Crystal; Symmetry; Case; Theory; Remark; Result
Al2InN4Y; No. 82; +1.5% biaxial strain in the (001) plane; r²SCAN; without LO-TO splitting; highest phonon wavenumber at q = 0 (without LO–TO splitting) 688 cm^-1
Ba3GeO9Sn2; No. 164; -; GGA-PBEsol; without LO-TO splitting; highest phonon wavenumber at q = 0 (without LO–TO splitting) 741 cm^-1
I4ORbTa; No. 5; -; HSE06+D3(BJ); -; V/N 32 A^3/atom
Zr3Cd3Cu2; P-62m; -; HSEsol; -; V/N 19 A^3/atom